HSE06 predicts that a nearest-neighbor V_Si–B_C pair in 4H-SiC [P63mc, no. 186] (hexagonal (h) Si site and quasicubic (k) C site, spin moment 1 μB (q = +2) and 0 μB (q = +1), metastable at q = +1) (remark: it has rearranged away from the named sites; a lower state was found; one charge is never the lowest (negative U); the same atoms are lower as another defect; such energies were too low in their lab check) has a vertical optical emission energy, conduction band to defect, charge +2 before capture of 1.46 eV, a vertical photoionisation energy for electron release from charge state +1 of 2.12 eV, a vertical optical emission energy, defect to valence band, charge +1 before capture of 1.02 eV and a vertical absorption energy for exciting a valence band electron to the defect at charge +2 of 1.68 eV.